compound & symmetry & case & method & remark & result & lab value \\
\hline
B4AsN3 & P-43m & - & r2SCAN+rVV10 & - & energy of mixing from BN and BAs in the F-43m structure 701.3 meV/atom & - \\
Sn$_{2}$InMg$_{9}$ & P4/mmm & - & SevenNet-0 (machine-learned potential) & - & lowest optical phonon at the zone centre (negative if imaginary) 39.68 cm⁻¹ & - \\
Zr$_{4}$Hf$_{2}$BC$_{3}$ & C2 & - & PBEsol & doubtful: it relaxed to a cell whose proportions differ from the given one's by over 8% & calculated band gap 0.00 eV & - \\
Pb2Sn2HgS5 & Cm & - & PBEsol & - & elastic Debye temperature 218.8 K & - \\
chalcopyrite CdSiAs$_{2}$ & - & -1% biaxial strain in the (100) plane & HSE06 & - & calculated band gap 1.48 eV & unstrained CdSiAs2 (chalcopyrite, I-42d): band gap 1.55 eV (298 K, direct) \\
ZnAuCd$_{2}$Ba & I4mm & on the lattice of BaMg2AuZn & r2SCAN & - & mean distance to the nearest neighbour 2.877 Å; mean distance from the Cd site to its 8 nearest neighbours 3.046 Å & - \\
wurtzite-derived Mg$_{2}$PN$_{3}$ & - & - & r2SCAN+D4 & - & static permittivity 9.1 & - \\
LiNiYSi$_{2}$ & I-4m2 & - & MACE-MPA-0 (machine-learned potential) & - & lowest optical phonon at the zone centre (negative if imaginary) 139.1 cm⁻¹ & - \\